Calculations on a neutral Si-on-Ni antisite in Ni3Si in Pm-3m (32-atom cell, Si-rich) with PBEsol yield a formation enthalpy of -0.69 eV. Calculations on a neutral vacancy on the carbon sublattice (V$_\text{C}$) in AlZr$_2$C MAX phase in P6$_3$/mmc, hexagonal (relative to the pure elements, supercell of 32 atoms) with MACE-MPA-0 (machine-learned potential) yield a formation enthalpy of 2.90 eV. Calculations on a neutral vacancy on the titanium sublattice (V$_\text{Ti}$) in Mo$_2$Ti$_2$CN in I$\bar{4}$m2, tetragonal (relative to the pure elements, supercell of 30 atoms) with MACE-MPA-0 (machine-learned potential) yield a formation enthalpy of 3.49 eV. Calculations on a neutral interstitial hydrogen atom (H$_\text{i}$) in rhombohedral AlBiO$_3$ in R3c, rhombohedral (relative to the pure elements, supercell of 40 atoms) with PBE+D3 (remark: doubtful: it includes the strain energy of another functional's geometry) yield a formation enthalpy of 2.28 eV.